According to DFT-r2SCAN, orthorhombic La$_{2}$NiGaSe$_{5}$ (Cmc2$_{1}$) has a largest spin moment within a sphere of 0.81 μB and a best other order less best altermagnet of -8.6 meV per magnetic atom.
According to DFT-r2SCAN, hexagonal ZrPdCuAl (P6$_{3}$mc) has an interband ε2 (0.5 eV) of 42, an interband ε2 (0.75 eV) of 30, an interband ε2 (1 eV) of 25, an interband ε2 (1.25 eV) of 18, an interband ε2 (1.5 eV) of 13 and an interband ε2 (2 eV) of 15.
At the DFT-r2SCAN level, orthorhombic CaNiGa$_{2}$ (Cmcm) shows an energy of formation of -0.53 eV per atom.
According to DFT-r2SCAN, hexagonal Nb$_{4}$GeB$_{2}$As (P$\bar{6}$m2) has a permittivity at 633 nm (ε1) of 5.9 and a permittivity at 633 nm (ε2) of 20.
At the DFT-r2SCAN level, TbIr4B4 (P42/n) shows a mean Bader charge (Tb) of 1.80 e, a mean Bader charge (Ir) of -0.61 e and a mean Bader charge (B) of 0.16 e.
At the DFT-r2SCAN level, orthorhombic La$_{2}$Cu$_{3}$Ge$_{5}$ (Ibam) shows a colour CIELAB (L*) of 81, a colour CIELAB (a*) of -1, a colour CIELAB (b*) of 2 and a colour CIELAB (C*) of 2.
At the r2SCAN+U level, triclinic Li$_{6}$Mn$_{2}$O$_{7}$ (P$\bar{1}$) shows a Neel temperature of 25 K, a mean field temperature of 84 K, a Curie Weiss temperature of -34 K, a magnon bandwidth of 14 meV, a fastest magnon speed of 4.1 km/s and a slowest magnon speed of 1.1 km/s.
At the DFT-r2SCAN level, hexagonal NdAuGe (P6$_{3}$mc) shows an energy of formation of -0.93 eV per atom.
At the DFT-r2SCAN level, hexagonal Sc$_{2}$HfAl$_{6}$ (P6/mmm) shows an absorption of a small sphere in water (400 to 700 nm) of 11 μm²/μm³ and an absorption of a small sphere in water (700 to 1350 nm) of 5.6 μm²/μm³.
According to DFT-HSE06, SrSI (C2/m) has a calculated least direct gap of 3.71 eV, a calculated band gap with spin-orbit coupling of 3.63 eV and a calculated least direct gap with spin-orbit coupling of 3.69 eV.
At the r2SCAN+rVV10 level, trigonal Cs$_{3}$Sn$_{2}$Br$_{9}$ (P$\bar{3}$m1) shows an energy of formation of -1.41 eV per atom.
According to r2SCAN+U, FeTiO3 (Cmcm) has an electrons per atom (filled shells, Fe 3d) of 6.2, a band centre from the valence band top (filled shells, Fe 3d) of -3.41 eV, an electrons per atom (filled shells, Ti 3d) of 2.0, a band centre from the valence band top (filled shells, Ti 3d) of -4.63 eV, an electrons per atom (filled shells, O 2p) of 5.0 and a band centre from the valence band top (filled shells, O 2p) of -4.14 eV.
According to r2SCAN+rVV10, monoclinic TeS$_{2}$ (C2) has a calculated band gap of 1.31 eV.
According to r2SCAN+rVV10, monoclinic C$_{5}$H$_{5}$BrN$_{2}$ (P2$_{1}$/c) has a bulk over shear modulus of 2.63, a longitudinal sound speed of 2.99 km/s, a transverse sound speed of 1.50 km/s, a mean sound speed of 1.68 km/s, a Debye temperature of 227 K and a minimum lattice thermal conductivity of 0.68 W/(m K).
At the DFT-r2SCAN level, orthorhombic TiSn$_{2}$ (Fddd) shows a states at Fermi level with spin-orbit coupling of 0.67 per eV per atom.
According to r2SCAN+SOC, CsLiTl2Br8 (R32) has a valence spin splitting of 11 meV, a valence spin splitting coefficient α of 0.11 eV Å and a conduction spin splitting of 0.00 meV.